DFT results

## Ga2S5 [C2/m]
HSE06 hybrid DFT results
calculated band gap: 2.08 eV

## Mn2Au5 [C2/m]
DFT (PBEsol) results
largest spin polarisation along any direction of a current that phonons alone scatter: 0.00 %
size of the mean spin polarisation of a current that phonons alone scatter: 0.00 %
phonon-limited resistivity at 300 K along the best direction: 9.26 μΩ cm

## Mg4CdTe5 [P3m1], (11-20) surface
r²SCAN+rVV10 results
ionization energy: 5.88 eV

## CdGe2O5 [P-1]
r2SCAN meta-GGA results
electronic permittivity by r2SCAN: 3.88

## HfIr2Zn(100) [Fm-3m]
r2SCAN meta-GGA results
work function: 4.08 eV

## BaLuAgSe3 [Cmcm]
a photodiode's simulation (drift-diffusion, with HSE06's gap and carriers and r²SCAN+rVV10's spectrum) results
bandwidth-efficiency product: 0.00 GHz
quantum efficiency at 980 nm: 0.00 %

## CaCoGeO4 [Pnma]
r²SCAN+U results
formation energy: -2.24 eV per atom

## Li3Zn [I4/mmm]
r²SCAN+rVV10 results
bulk modulus: 25 GPa

## Be5Te3Se2 [C2], (42-1) surface
r²SCAN+rVV10 results
surface energy: 0.61 J/m²

## Ti3InO [Cmcm]
r2SCAN meta-GGA results
volume: 14.9 Å³ per atom

## Ca2Sn3O8(100) [C2/m]
r2SCAN meta-GGA results
ionization energy: 4.43 eV

## MgHgZn2S4 [I-4], wavelength: 355, thickness: 2000, diameter: 50, bias: 3, gap: HSE06, bands: semilocal
AMSET (on r²SCAN's bands) results
mobility of electrons in the photodiode: 142.6 cm²/(V s)
mobility of holes in the photodiode: 12.8 cm²/(V s)

## Hf2O [Pnnm]
r2SCAN meta-GGA results
volume: 15.2 Å³ per atom

## CuPS [Pnma]
HSE06 hybrid DFT results
calculated band gap: 0.57 eV

## La3Al2Sn2 [Immm]
r²SCAN+rVV10, with independent particles results
film's extinction coefficient k at 248 nm: 2.32
film's refractive index n at 248 nm: 1.96

## ScSiH [Cmcm]
r2SCAN meta-GGA results
formation energy: -0.64 eV per atom

## CdSbO3 [R3]
r2SCAN meta-GGA results
bulk modulus: 121 GPa

## Ba7Sn3O2 [Cmmm], (100) surface
r2SCAN meta-GGA results
work function: 2.30 eV

## Cd8TeSe7 [F-43m]
HSE06 hybrid DFT results
calculated band gap: 1.34 eV

## CsLaSe2 [R-3m]
r2SCAN meta-GGA results
bulk modulus: 34 GPa

## CdGeAsP(011) [I212121]
r2SCAN meta-GGA results
surface energy: 0.73 J/m²

## Bi2MoO6 [Aea2]
HSE06 hybrid DFT results
electronic permittivity: 5.20
lowest optical vibration at Γ: 23 cm⁻¹
highest vibration at Γ, with the longitudinal shift: 983 cm⁻¹

## Nd2CdO2Se2 [P42/nmc]
r²SCAN+rVV10 results
density: 6.61 g/cm³
energy above competing phases: 7 meV/atom

## V3Zn [Pm-3n]
DFT (PBEsol) results
volume: 13.0 Å³ per atom